Task: estimate the HSE06 result for extra H atom at an interstitial site near the amorphous Al2O3/amorphous InGa3Zn2O8 interface (distance to interface 2 = 5.7 Å, in a-Al2O3, CN(O) = 1 at q = +1, CN(Al) = 2 at q = -1) (remark: one site in one model; its depth differs with its charge; this method missed its lab check).
Answer: U_eff = E(q+1) + E(q−1) − 2E(q) at q = 0 -3.52 eV

Task: estimate the PBE0-D3(BJ) on r²SCAN+rVV10 geometries result for one HCl molecule in BPSG (Si28B6P4O75 model, Si:B:P = 14:3:2) (guest in the most stable position of one cell, its centre 2.84 Å from the nearest atom of the empty glass, nearest guest–host pair H–O at 1.65 Å) (remark: not checked against measurements; the glass is a bond-switching model; for the intact gas, which may also react with the glass).
Answer: solution energy E_sol (gas-phase reference, negative = bound) -0.51 eV

Q: What does transition-state theory on r²SCAN+rVV10 give for the etch step (*Si)SiF3 + HF(g) + H2O(g) → *SiH + H2O(g) + SiF4(g) (HF breaking the last Si-Si back bond, with H2O as the proton's relay; once the site has reacted with 2 HF) on (2×1) Si(100) with H on every dimer atom, one each (1.18 nm² supercell) (remark: this method missed its lab check on barriers)?
A: The log10 k (k in s⁻¹) at 25 °C, starting from the adsorbed state is -11.4, the log10 k (k in s⁻¹) at 250 °C, starting from the adsorbed state is -2.2 and the log10 k (k in s⁻¹) at 600 °C, starting from the adsorbed state is 2.7.

Q: What does r²SCAN give for Fe on Ge's site in zinc-blende GeSi (space group F-43m)?
A: The nearest-neighbor Fe-Si distance (charge state 0) is 2.25 Å, the displacement of Fe from the lattice site in charge state 0 is 0.08 Å, the nearest-neighbor Fe-Si distance (charge state -1) is 2.23 Å, the displacement of Fe from the lattice site in charge state -1 is 0.08 Å, the nearest-neighbor Fe-Si distance (charge state -2) is 2.21 Å and the displacement of Fe from the lattice site in charge state -2 is 0.04 Å.

Task: estimate the HSE06-D3(BJ)//r²SCAN+rVV10 result for the etch step (*Ge)3GeH + HF(g) + H2O(g) → (*Ge)2GeHF + *GeH + H2O(g) (HF breaking the Ge-Ge back bond, with H2O as the proton's relay) on Ge(111) surface with each topmost Ge atom bonded to one H atom (cell area 1.25 nm²) (remark: its k-points omit Γ, so the gap may be too wide).
Answer: vacuum-aligned lowest unoccupied level of the product slab, free of gaseous products -3.24 eV

Task: estimate the HSE06-D3(BJ) on r²SCAN+rVV10 geometries result for an anti-aligned HfS2-on-GaS bilayer in the AbbA BaC registry (atomic planes listed from the bottom, A/B/C for anions, layers strained to share one in-plane unit cell) (remark: not checked against measurements).
Answer: electrostatic potential offset between vacuum plateaus (top minus bottom) 10.2 mV

Task: estimate the r²SCAN + Landauer transport result for Ru_Al at the 35.4° Σ27 (1 -4 1)/(-11 -4 5) asymmetric GB in RuAl (CsCl structure) (lowest-energy candidate structure, antisites per unit area: 7.06 nm⁻²) (remark: this method missed its lab check on pure metals' clean boundaries; without spin, though a magnetic state lies lower).
Answer: resistance-area product 1.95 fΩ m², electron reflection coefficient R (mean), (1 -4 1) side incidence 71.7 %, electron reflection coefficient R (mean), (-11 -4 5) side incidence 72.8 % and conductance per area from the Landauer formula 0.3699 ×10¹⁵ S/m²

Q: What does r²SCAN with semicore states give for an O atom (bonded to 2 In and 2 Zn at 1.89 to 2.38 Å) in low-density a-InGaZnO4 (ρ = 5.24 g/cm³) (defect-free quenched configuration #3) (remark: such values missed their lab check; a learned potential made the glass)?
A: The C_Q(¹⁷O) is -2.20 MHz.

Task: estimate the rev-vdW-DF2 on r²SCAN+rVV10 geometries result for the reaction C=C + HF → C(F)-CH of one molecule with one C=C bond in hydrogenated amorphous carbon (a-C:H) with 36% H (modelled as C96H54) (at the bond with the lowest transition state found) (remark: barely checked against measurements; the glass is a bond-switching model; probably about 0.2 eV too low, to judge by coupled cluster on molecules).
Answer: activation energy E_a from the lowest-energy pre-reaction state at the bond 0.87 eV

Task: estimate the r²SCAN-D4//ωB97X-D3(BJ) result for the gas-phase dissociative ionization e⁻ + nPrCHO → nPr + HCO⁺ + 2 e⁻ (parent molecule: butanal).
Answer: E_th (thermochemical, 0 K) 11.71 eV

Task: estimate the LDA on r²SCAN+rVV10 geometries result for a shorted capacitor of polar (Pca21) Hf0.5Zr0.5O2 (111) between Co(0001) electrodes (6 cation planes thick, ordered alloy, hcp Co strained to fit the film, abrupt single-domain model, polarization counted from cubic fluorite) (remark: the same calculation in HSE06 missed its lab check).
Answer: φ_Bn at the interface where P points from the electrode into the film 1.36 eV, electron barrier height for polarization directed toward the interface 1.34 eV, hole Schottky barrier height with polarization pointing away from the interface 2.61 eV and E_F − E_V at the interface that the polarisation points towards 2.63 eV

Q: What does r²SCAN+rVV10 give for a surface Mo atom (bonded to 2 O and 10 Mo, and to O of the adsorbate; 1.1 Å below the adsorbate-free surface's top heavy atom) beside intact adsorbed HCOOH on Mo(110) with one threefold-site O atom per two top-layer Mo atoms (2×1 periodicity) (surface coverage 0.89 nm⁻²) (remark: at best metastable, as a reacted form is lower)?
A: The Mo-O bond length (min) is 2.04 Å, the longest Mo–O bond is 2.07 Å, the d_min(Mo–Mo) is 2.61 Å, the largest bonded Mo–Mo distance is 3.20 Å and the distance from surface Mo to the bonded O atom of the adsorbate is 2.36 Å.

Task: estimate the HSE06-D3//r²SCAN+rVV10 result for ZrCl4 adsorbed on amorphous SiO2 with 4.1 OH per nm² (coverage 0.69 per nm², intact) (remark: the same calculation in r2SCAN+rVV10 missed its lab check; distant slab atoms move, so it may depend on the cell's size; one small patch, and a learned potential made the glass; the surface is metastable, as it has a lower form).
Answer: E_ad (negative values indicate attraction to the surface) -1.34 eV

Q: What does RPBE on r²SCAN+rVV10 geometries give for one Na atom on free-standing monolayer 1T-HfS2 with two S vacancies, one in each face and as close as they can be (remark: not checked against measurements)?
A: The through-plane migration barrier across the sheet from the landing site is 2.31 eV and the permeation barrier across the sheet, referenced to the lowest-energy site is 2.35 eV.

Task: estimate the scalar-relativistic PBE0 result for a pair of neutral Kr and Pd atoms in vacuum (state: lowest found, energy reference: free atoms) (remark: not checked against measurements).
Answer: interaction energy at a separation of 0.3 Å 10025.5 eV, interaction energy at a separation of 0.35 Å 6763.8 eV, interaction energy at a separation of 0.4 Å 4800.9 eV, interaction energy at a separation of 0.45 Å 3394.0 eV, interaction energy at a separation of 0.5 Å 2427.6 eV and interaction energy at a separation of 0.6 Å 1349.8 eV

Task: estimate the r²SCAN result for an O atom (bonded to 2 In and 2 Zn; 3.93 Å from the defect) at interstitial H (charge -1; as a hydroxyl; nearest metals Ga at 2.2 Å, Zn at 2.2 Å, Ga at 2.5 Å, Zn at 2.6 Å and In at 3.1 Å) in amorphous In-Ga-Zn oxide (In:Ga:Zn = 4:2:3) (remark: not checked against measurements; a learned potential made the glass; metals trap two of the electrons, and in HSE06 such forms are almost never as stable as charge +1; includes a lasting rearrangement of the glass; without the cell's charged background, about 0.2 eV higher per unit of positive charge; with the core hole its sign may differ).
Answer: O 1s binding energy shift without final-state effects, relative to the O average in the defect-free film -0.21 eV and O 1s binding energy shift in the initial-state approximation, relative to the same atom without the defect -0.32 eV

Q: What does PBE0-D3(BJ) give for the gas-phase reaction RuF5 → RuF4 + F (remark: not checked against measurements)?
A: The bond dissociation enthalpy (BDE) at 298 K is 248.7 kJ mol⁻¹ and the ΔS_rxn at 298 K and 1 bar is 142 J/(mol K).

Task: estimate the transition-state theory on r²SCAN+rVV10 result for the reaction AlMe2* → AlMe* + Me* (further dissociation; following AlMe3 → AlMe2* + Me*; the grafted Al is bonded to three Ru of the surface) on clean Ru(0001) (1.01 nm² supercell) (remark: not checked against measurements; a higher saddle may lie on the way; a ligand had already left the adsorbed group, unlike in the equation; the starting fragment isn't quite the equation's; the surface rearranged as it relaxed).
Answer: log10 of the rate constant in s⁻¹ at 100 °C -0.4, log10 of the rate constant in s⁻¹ at 200 °C 2.1, log10 of the rate constant in s⁻¹ at 300 °C 3.7 and log10 of the rate constant in s⁻¹ at 400 °C 4.8

Q: What does HSE06 + Boltzmann transport with a constant mean free path give for Sc3NiC4 (space group Immm) (r2SCAN structure, axes a < b < c) (remark: the same calculation in r2SCAN missed its lab check; the mean Hall coefficient's sign depends on the scattering that is assumed; so anisotropic that a polycrystal's value can lie far from the mean)?
A: The low-field ordinary Hall constant at 295 K for a field applied along the a direction (positive if hole-like) is 24.2 ×10⁻¹⁰ m³/C, the ordinary Hall coefficient R_0 at 295 K in a weak field parallel to b (negative for electron-like carriers) is 2.01 ×10⁻¹⁰ m³/C, the weak-field ordinary Hall constant at 295 K for a c-axis field (positive if hole-like) is 3.88 ×10⁻¹⁰ m³/C and the direction-averaged ordinary low-field Hall coefficient R_H at 295 K (negative for electrons) is 10.0 ×10⁻¹⁰ m³/C.

Task: estimate the r²SCAN result for the nearest metal to an H on metal at interstitial H (charge -1) in amorphous mixed oxide of indium, gallium and zinc in the atomic proportions 3:1:2 (remark: such values missed their lab check, which had only other elements; a learned potential made the glass; some sites include a lasting rearrangement of the glass; most sites probably have a lower form).
Answer: mean magnitude of the ¹¹⁵In quadrupolar coupling constant C_Q over 8 sites where that atom is In 356 MHz, smallest ¹¹⁵In NMR quadrupolar coupling magnitude C_Q among 8 sites where the atom in question is indium 203 MHz, largest absolute ¹¹⁵In quadrupole coupling constant C_Q among 8 sites where the atom is In 575 MHz, 1σ scatter of absolute ¹¹⁵In C_Q values over 8 sites occupied by In 129 MHz, size of the quadrupole coupling C_Q of ¹¹⁵In (mean over the 3 sites where it's bonded to 4 O and 1 H) 346 MHz and size of the quadrupole coupling C_Q of ¹¹⁵In (mean over the 5 sites where it's bonded to 5 O and 1 H) 362 MHz

Q: What does r²SCAN+rVV10 give for XeF2 adsorbed on 4H-SiC(0001) with monolayer OH termination of the top Si atoms (molecular adsorbate, areal density 1.02 nm⁻²) (remark: an idealized termination)?
A: The q_ads (Bader, net) is 0.00 e and the E_vac(after adsorption) − E_vac(before adsorption) is -0.04 eV.

Q: What does rev-vdW-DF2//r²SCAN+rVV10 give for Hf(NMe2)4 adsorbed on hydroxylated rutile SnO2(110), with 4.7 terminal OH and 4.7 bridging OH per nm² (coverage 0.78 per nm², reacted: HfC8H25N4 (with H from the surface, on O)) (remark: not checked against measurements; depends on the slab's thickness; other products may be lower)?
A: The adsorption energy with surface reaction, referenced to the gas-phase molecule (exothermic negative) is -2.16 eV.

Task: estimate the PBEsol ΔSCF on r²SCAN+rVV10 geometries result for a C atom (in C4H10AlO; bonded to H, O and 2 C) of reacted AlMe2(OiPr) (split into C4H10AlO (on Ir and O) and CH3 (on O)) on Ir(111), with a quarter layer of O in fcc hollows (2×2) (coverage 0.98 per nm²) (remark: its lab check passed, but had no case like this; other products may be lower).
Answer: Fermi-referenced C 1s XPS binding energy calibrated to a single measured peak 285.95 eV

Task: estimate the r²SCAN result for slip by 1/2[10-1] on (111) in TiAl (space group P4/mmm) (remark: not checked against measurements).
Answer: ideal shear strength (atoms relaxed only normal to the slip plane) 8.04 GPa